WIr3Ga2 (P4/mmm) was studied in r2SCAN meta-GGA, where its ρ × λ (worst axis) equals 13.6 ×10⁻¹⁶ Ω m².

Within r²SCAN+rVV10, CsS3 (P-1) is found to have a Bader partial charge averaged over Cs sites of 0.83 e and a Bader partial charge averaged over S sites of -0.28 e.

Within r²SCAN+rVV10, NaMgScCl6 (P-31c) is found to have an effective mass of electrons of 17.00 m_e.

Within r2SCAN meta-GGA, SrPdSn (Pnma) is found to have a single-crystal elastic constant C11 of 97.1 GPa, a single-crystal elastic constant C12 of 28.4 GPa, a single-crystal elastic constant C13 of 53.9 GPa, a single-crystal elastic constant C22 of 106 GPa, a single-crystal elastic constant C23 of 58.5 GPa and a single-crystal elastic constant C33 of 88.2 GPa.